Calculated properties

4H-SiC, carbon-site hafnium (HfC), 4H, C h-site, q = 0, off-site relaxed Hf, akin to an interstitial plus adjacent vacancy, n_def = 1 × 10^20 cm^-3; PBEsol (partly with r²SCAN force constants) + T-matrix and Boltzmann transport (remark: the same calculation in r2SCAN missed its lab check; from a small supercell, whose images affect the defect strongly; rough, as it relaxed to another structure than r2SCAN's; that move may be an artifact of one k-point; rough, as its distortion may be an artifact of one k-point); mean inverse phonon lifetime at 2 THz from defect-induced force-constant changes alone: 1.6 ns⁻¹; mean inverse phonon lifetime at 3 THz from defect-induced force-constant changes alone: 18 ns⁻¹; mean inverse phonon lifetime at 4 THz from defect-induced force-constant changes alone: 250 ns⁻¹; mean inverse phonon lifetime at 6 THz from defect-induced force-constant changes alone: 140 ns⁻¹; mean inverse phonon lifetime at 8 THz from defect-induced force-constant changes alone: 190 ns⁻¹; mean inverse phonon lifetime at 12 THz from defect-induced force-constant changes alone: 170 ns⁻¹